Within binary-encounter-Bethe (BEB) theory on G0W0 levels//ωB97X-D3(BJ), gaseous Cu(PMe3) (name: (trimethylphosphine)copper) (remark: not checked against measurements) is found to have a peak electron-impact TICS of 18.3 Å² and an energy of the electron-impact ionisation cross-section maximum of 72 eV.